| formula | system | theory | remark | result |
|---|---|---|---|---|
| Ti-site Ga in amorphous TiB2 | arithmetic mean over sites | PBEsol on r2SCAN geometries | not checked against measurements; a learned potential made the glass; some hops end in hardly any well; some hops differ from the host atom's; sites were chosen for an easy hop of the host's atom | vacancy-hop activation energy relative to Ti self-diffusion (migration barrier difference minus binding energy) -1.34 eV |
| α-gallium nitride | complex formed by hydrogen at an interstitial site and a lithium-on-gallium substitution, charge +1, spin 1, about Cs symmetry, nucleus: Li with 4 N at 1.91 to 2.25 Å, 1 H at 2.01 Å and 3 Ga at 2.55 to 2.59 Å, part of the defect, 2.05 Å from the atom with the most spin | HSE | - | p-orbital spin population in the atom's PAW sphere 0.010 electrons |